Calculated properties

hydroxylated m-HfO2(001) with 7.6 bridging OH groups per nm², reaction O-Hf(C5H5)(NMe2)2* + H2O → O-Hf(C5H5)(NMe2)(OH)* + HNMe2 (co-reactant's ligand exchange; following O-H* + HfCp(NMe2)3 → O-Hf(C5H5)(NMe2)2* + HNMe2; the grafted Hf is bonded to two O and one OH of the surface), cell cross-section 1.06 nm² parallel to the surface; transition-state theory on r2SCAN+rVV10 (remark: this method missed its lab check on barriers; a higher saddle may lie on the way; the barrier may be largely the molecule's release from another site); lg(k/s⁻¹), adsorbed state → TS, at 400 °C 6.2
amorphous InGaZnO4 with 6.9 OH/nm², reaction O-GaEt2* + H2O → O-GaEt(OH)* + C2H6 (co-reactant's ligand exchange; following O-H* + GaEt3 → O-GaEt2* + C2H6; the grafted Ga is bonded to two O of the surface), cell cross-section 1.16 nm² parallel to the surface; transition-state theory on r2SCAN+rVV10 (remark: this method missed its lab check on barriers; a lower path may exist; one patch of a glass that a learned potential made; other bonds change too); lg(k/s⁻¹), adsorbed state → TS, at 100 °C -3.2; lg(k/s⁻¹), adsorbed state → TS, at 200 °C 0.2; lg(k/s⁻¹), adsorbed state → TS, at 300 °C 2.3; lg(k/s⁻¹), adsorbed state → TS, at 400 °C 3.9
Si0.5Ge0.5(100)-(2×1), with one H on each dimer atom, etch step (*Si)GeF3 + HF(g) + H2O(g) → *SiH + GeF4(g) + H2O(g) (HF breaking the last Ge-Si back bond, with H2O as the proton's relay; once the site has reacted with 2 HF), at a site where one Ge atom starts bonded to F at 1.72, F at 1.74, F at 1.74, Si at 2.39 Å, 1.22 nm² cell; transition-state theory on rev-vdW-DF2//r2SCAN+rVV10 (remark: r2SCAN+rVV10 missed its lab check on barriers; one random arrangement of the alloy); log10 of the rate coefficient in s⁻¹ for crossing the activation barrier from the adsorbed state, 25 °C -20.7; log10 of the rate coefficient in s⁻¹ for crossing the activation barrier from the adsorbed state, 250 °C -7.0; log10 of the rate coefficient in s⁻¹ for crossing the activation barrier from the adsorbed state, 600 °C 0.3
step-and-terrace 4H-SiC(000-1) surface, H-covered, with a step height of one bilayer, reaction H* + H* → H2(g) (recombinative desorption) at two neighbouring atoms of a step's edge (Si-H and Si-H), cell cross-section 2.62 nm² parallel to the surface; transition-state theory on rev-vdW-DF2//r2SCAN+rVV10 (remark: r2SCAN+rVV10 missed its lab check on barriers; a spin crossing wasn't calculated); log10(k/s⁻¹) at 1100 °C 3.9; log10(k/s⁻¹) at 1350 °C 5.6; log10(k/s⁻¹) at 1600 °C 6.8
hydrogen-passivated silicon (001) 2×1 surface at +3.0% strain parallel to the surface, reaction SiCl2(g) + H* → SiHCl2* (insertion in a surface bond) at a surface Si atom, cell cross-section 2.51 nm² parallel to the surface; transition-state theory on rev-vdW-DF2//r2SCAN+rVV10 (remark: not checked against measurements); lg(k/s⁻¹), adsorbed state → TS, at 800 °C 9.1; lg(k/s⁻¹), adsorbed state → TS, at 1000 °C 9.6
hydroxylated α-quartz SiO2(0001) surface with a geminal silanol density of 9.7 OH/nm², etch step (*O)2SiF(OH) + HF(g) + HF(g) → (*O)SiF2(OH) + *OH + HF(g) (HF breaking the Si-O back bond, with a second HF as the proton's relay), simulation cell with a 1.44 nm² cross-section parallel to the surface; transition-state theory on ωB97M-V//r2SCAN+rVV10 (remark: r2SCAN+rVV10 missed its lab check on barriers; a higher saddle may lie on the way; the saddle may be that of another motion); log10 of the rate coefficient in s⁻¹ for crossing the activation barrier from the adsorbed state, 25 °C -14.9; log10 of the rate coefficient in s⁻¹ for crossing the activation barrier from the adsorbed state, 250 °C -3.3; log10 of the rate coefficient in s⁻¹ for crossing the activation barrier from the adsorbed state, 600 °C 2.8
clean (11-20) surface of GaN, reaction Al (adatom) + Ga (top layer) → Al (top layer) + Ga (adatom) (an adatom's exchange into the top layer), cell cross-section 1.14 nm² parallel to the surface; transition-state theory on HSE06-D3(BJ)//r2SCAN+rVV10 (remark: not checked against measurements; its electronic state is in doubt); log10(k/s⁻¹) at 700 °C 5.7; log10(k/s⁻¹) at 900 °C 6.9; log10(k/s⁻¹) at 1100 °C 7.8
otherwise bare Ge(001)-(2×1), reaction PH2* → PH* + H* (decomposition of an adsorbed fragment; the group's H moves to a surface Ge atom that is bonded to its site, and its P atom bonds to a surface Ge atom that is bonded to its site) at neighbouring atoms of two dimers in one row (Ge-PH2 and Ge-H), cell cross-section 2.56 nm² parallel to the surface; transition-state theory on RPBE//r2SCAN+rVV10 (remark: r2SCAN+rVV10 missed its lab check on barriers); log10(k/s⁻¹) at 300 °C 5.2; log10(k/s⁻¹) at 400 °C 6.3; log10(k/s⁻¹) at 500 °C 7.0
amorphous Ta2O5 with 4.7 OH/nm², reaction O-H* + O-Hf(NMe2)3* → (O)2Hf(NMe2)2* + HNMe2 (later ligand exchange; following O-H* + Hf(NMe2)4 → O-Hf(NMe2)3* + HNMe2; the grafted Hf is bonded to one O and one OH of the surface), cell cross-section 1.27 nm² parallel to the surface; transition-state theory on RPBE//r2SCAN+rVV10 (remark: r2SCAN+rVV10 missed its lab check on barriers; one patch of a glass that a learned potential made; the products lie above the transition state); log10 of the rate constant in s⁻¹ from the start of the path at 100 °C 4.3; log10 of the rate constant in s⁻¹ from the start of the path at 200 °C 6.1; log10 of the rate constant in s⁻¹ from the start of the path at 300 °C 7.3; log10 of the rate constant in s⁻¹ from the start of the path at 400 °C 8.1
bare β-Si3N4(0001), etch step *NH2 + *NH → *N + NH3(g) (NH3 forming from NH2 and a neighbouring NH; once the site has reacted with 3 HCl), 1.50 nm² cell; transition-state theory on rev-vdW-DF2//r2SCAN+rVV10 (remark: not checked against measurements; the initial surface may have a lower form; the products lie above the transition state; the surface is metastable, as it has a lower form); log10(k/s⁻¹) for barrier crossing at 25 °C -3.6; log10(k/s⁻¹) for barrier crossing at 250 °C 3.6; log10(k/s⁻¹) for barrier crossing at 600 °C 7.5
Pt(111), with a quarter layer of O in fcc hollows (2×2), reaction Ru(dmbd)(CO)3 → C9H9O3Ru* + H* (dissociative adsorption; dmbd = 2,3-dimethylbutadiene), cell cross-section 1.07 nm² parallel to the surface; transition-state theory on rev-vdW-DF2//r2SCAN+rVV10 (remark: r2SCAN+rVV10 missed its lab check on barriers; a higher saddle may lie on the way; its electronic state is in doubt); lg(k/s⁻¹), adsorbed state → TS, at 100 °C -2.7; lg(k/s⁻¹), adsorbed state → TS, at 200 °C 0.7; lg(k/s⁻¹), adsorbed state → TS, at 300 °C 2.9; lg(k/s⁻¹), adsorbed state → TS, at 400 °C 4.5
a-AlF3, ligand transfer F* + Si(CH3)4 → CH3* + SiF(CH3)3, which hands CH3 to a top Al atom (originally bonded to 5 F), simulation cell with a 1.39 nm² cross-section parallel to the surface; transition-state theory on rev-vdW-DF2//r2SCAN+rVV10 (remark: r2SCAN+rVV10 missed its lab check on barriers; a lower path may exist; one site of one small amorphous model); log10 of the rate coefficient in s⁻¹ for crossing the activation barrier from the adsorbed state, 150 °C -10.0; log10 of the rate coefficient in s⁻¹ for crossing the activation barrier from the adsorbed state, 250 °C -5.8; log10 of the rate coefficient in s⁻¹ for crossing the activation barrier from the adsorbed state, 350 °C -3.0